1. AlYGeO5 (Pbam, No. 55), Zn on the Al site, 1 in 4: hybrid DFT (HSE06) (remark: doubtful: it includes the strain energy of another functional's geometry) substitutional energy 6.82 eV
2. ordered Sc0.5Al0.5N (Pm, No. 6), Ge on the Al site (site 3 of 4), 1 in 8: hybrid DFT (HSE06) substitutional energy 3.99 eV
3. Pd3In (Pm-3m), Bi substituting for Pd, 1 in 24: DFT (LDA) substitutional energy -0.20 eV
4. Pt2SrB (P3212, No. 153), N on the B site, 1 in 9: r2SCAN+SOC (remark: doubtful: it includes the strain energy of another functional's geometry) substitutional energy 1.58 eV